Calculated properties

At the GW (G₀W₀@r2SCAN) level, Mg2AgInS4 (space group No. 42) shows an onset of the high-absorption region (α ≥ 10/μm) of 4.167 eV, a R(589 nm) of 14.35 %, an index of refraction at 589 nm of 2.219, an Im(ñ) at 589 nm of 0.000, an index of refraction at 193 nm of 2.360 and an Im(ñ) at 193 nm of 1.099.
At the r2SCAN level, Ca4Cd2AsPSb2 (space group No. 8) shows an onset of the high-absorption region (α ≥ 10/μm) of 1.988 eV, a R(589 nm) of 35.70 %, an index of refraction at 589 nm of 3.901, an Im(ñ) at 589 nm of 0.498, an index of refraction at 193 nm of 1.151 and an Im(ñ) at 193 nm of 1.839.
At the r2SCAN level, Cu4In4Se7S (space group Imm2) shows an onset of the high-absorption region (α ≥ 10/μm) of 1.559 eV, a R(589 nm) of 27.23 %, an index of refraction at 589 nm of 2.888, an Im(ñ) at 589 nm of 0.870, an index of refraction at 193 nm of 1.854 and an Im(ñ) at 193 nm of 1.701.
According to EV93, Sn2BiSbSe6 (space group No. 146) has an onset of the high-absorption region (α ≥ 10/μm) of 1.429 eV, a R(589 nm) of 41.05 %, an index of refraction at 589 nm of 4.211, an Im(ñ) at 589 nm of 1.192, an index of refraction at 193 nm of 1.451 and an Im(ñ) at 193 nm of 1.842.
According to HSE06, Cd2HgS3 (space group No. 44) has an onset of the high-absorption region (α ≥ 10/μm) of 2.771 eV, an Im(ñ) at 589 nm of 0.294, an index of refraction at 193 nm of 2.655 and an Im(ñ) at 193 nm of 1.421.
According to r2SCAN, Zn substituting for Cd in Li2CdGeO4 (space group Pmn21) (1 in 4) has an onset of the high-absorption region (α ≥ 10/μm) of 4.310 eV, a R(589 nm) of 8.917 %, an index of refraction at 589 nm of 1.851, an Im(ñ) at 589 nm of 0.000, an index of refraction at 193 nm of 1.864 and an Im(ñ) at 193 nm of 0.512.
At the HSE06 level, ThTlAuSe3 (space group No. 63) shows an onset of the high-absorption region (α ≥ 10/μm) of 2.835 eV, a R(589 nm) of 30.73 %, an index of refraction at 589 nm of 3.488, an Im(ñ) at 589 nm of 0.000, an index of refraction at 193 nm of 1.755 and an Im(ñ) at 193 nm of 1.906.
At the HSE06 level, BeAg2SiTeSe3 (space group No. 1) shows an onset of the high-absorption region (α ≥ 10/μm) of 3.165 eV, a R(589 nm) of 21.97 %, an index of refraction at 589 nm of 2.764, an Im(ñ) at 589 nm of 0.000, an index of refraction at 193 nm of 2.209 and an Im(ñ) at 193 nm of 1.831.
According to r2SCAN, Ca4GeTe4S (space group No. 79) has an onset of the high-absorption region (α ≥ 10/μm) of 2.766 eV, a R(589 nm) of 26.83 %, an index of refraction at 589 nm of 3.149, an Im(ñ) at 589 nm of 0.002, an index of refraction at 193 nm of 1.730 and an Im(ñ) at 193 nm of 1.939.
At the PBE0 level, K2Au4AsPSe8 (space group No. 16) shows an onset of the high-absorption region (α ≥ 10/μm) of 3.131 eV, a R(589 nm) of 20.35 %, an index of refraction at 589 nm of 2.644, an Im(ñ) at 589 nm of 0.007, an index of refraction at 193 nm of 1.839 and an Im(ñ) at 193 nm of 1.530.
According to PBEsol, SrBiCuS3 (space group No. 63) has an onset of the high-absorption region (α ≥ 10/μm) of 2.024 eV, a R(589 nm) of 35.57 %, an index of refraction at 589 nm of 3.870, an Im(ñ) at 589 nm of 0.556, an index of refraction at 193 nm of 1.468 and an Im(ñ) at 193 nm of 2.034.
According to PBEsol, BaLuAgS3 (space group Cmcm) has an onset of the high-absorption region (α ≥ 10/μm) of 3.074 eV, a R(589 nm) of 25.76 %, an index of refraction at 589 nm of 3.060, an Im(ñ) at 589 nm of 0.055, an index of refraction at 193 nm of 1.961 and an Im(ñ) at 193 nm of 1.657.
At the HSE06+D3(BJ) level, SnSi3S4Te4 (space group No. 1) shows an onset of the high-absorption region (α ≥ 10/μm) of 2.639 eV, a R(589 nm) of 22.80 %, an index of refraction at 589 nm of 2.828, an Im(ñ) at 589 nm of 0.010, an index of refraction at 193 nm of 2.324 and an Im(ñ) at 193 nm of 1.665.
At the RS-DDH level, SnPbTi2O6 (space group No. 107) shows an onset of the high-absorption region (α ≥ 10/μm) of 3.770 eV, a R(589 nm) of 17.33 %, an index of refraction at 589 nm of 2.426, an Im(ñ) at 589 nm of 0.000, an index of refraction at 193 nm of 2.950 and an Im(ñ) at 193 nm of 1.211.
According to PBEsol, CsRbCuAuCl6 (space group I-4m2) has an onset of the high-absorption region (α ≥ 10/μm) of 0.400 eV, an index of refraction at 589 nm of 1.232, an index of refraction at 193 nm of 2.125 and an Im(ñ) at 193 nm of 0.356.
According to mBJ, Cs2CdTiO4 (space group No. 82) has an onset of the high-absorption region (α ≥ 10/μm) of 5.405 eV, a R(589 nm) of 8.018 %, an index of refraction at 589 nm of 1.790, an Im(ñ) at 589 nm of 0.000, an index of refraction at 193 nm of 2.181 and an Im(ñ) at 193 nm of 0.607.
According to TASK, LaBiO2IBr (space group Imm2) has an onset of the high-absorption region (α ≥ 10/μm) of 4.309 eV, a R(589 nm) of 13.92 %, an index of refraction at 589 nm of 2.190, an Im(ñ) at 589 nm of 0.000, an index of refraction at 193 nm of 2.435 and an Im(ñ) at 193 nm of 1.585.
At the r2SCAN+D3(BJ) level, AlGaGe2S6 (space group No. 149) shows an onset of the high-absorption region (α ≥ 10/μm) of 2.484 eV, a R(589 nm) of 27.01 %, an index of refraction at 589 nm of 3.164, an Im(ñ) at 589 nm of 0.002, an index of refraction at 193 nm of 2.570 and an Im(ñ) at 193 nm of 1.883.
According to HSE06+D3(BJ), SnBiSe3 (space group No. 148) has an onset of the high-absorption region (α ≥ 10/μm) of 1.782 eV, a R(589 nm) of 35.50 %, an index of refraction at 589 nm of 3.801, an Im(ñ) at 589 nm of 0.722, an index of refraction at 193 nm of 1.262 and an Im(ñ) at 193 nm of 1.841.
According to PBEsol, Mg4TeS3O16 (space group No. 215) has an onset of the high-absorption region (α ≥ 10/μm) of 4.691 eV, a R(589 nm) of 3.575 %, an index of refraction at 589 nm of 1.466, an Im(ñ) at 589 nm of 0.000, an index of refraction at 193 nm of 1.590 and an Im(ñ) at 193 nm of 0.013.
According to mBJ, Zn8SeTe7 (space group Pmm2) has an onset of the high-absorption region (α ≥ 10/μm) of 3.277 eV, a R(589 nm) of 22.85 %, an index of refraction at 589 nm of 2.831 and an index of refraction at 193 nm of 1.888.
At the PBEsol level, Cu2HgSiSe2Te2 (space group Aem2) shows an onset of the high-absorption region (α ≥ 10/μm) of 1.197 eV, a R(589 nm) of 35.14 %, an index of refraction at 589 nm of 3.123, an Im(ñ) at 589 nm of 1.503, an index of refraction at 193 nm of 1.691 and an Im(ñ) at 193 nm of 2.179.
At the r2SCAN level, Sn4Hg2Se2STe3 (space group No. 6) shows an onset of the high-absorption region (α ≥ 10/μm) of 1.228 eV, a R(589 nm) of 50.14 %, an index of refraction at 589 nm of 3.954, an Im(ñ) at 589 nm of 2.679, an index of refraction at 193 nm of 1.376 and an Im(ñ) at 193 nm of 1.725.
According to HSE06, NaLi3Ti4Ir4Sn4 (space group No. 215) has an onset of the high-absorption region (α ≥ 10/μm) of 2.211 eV, a R(589 nm) of 45.13 %, an index of refraction at 589 nm of 5.091, an Im(ñ) at 589 nm of 0.116, an index of refraction at 193 nm of 2.067 and an Im(ñ) at 193 nm of 2.747.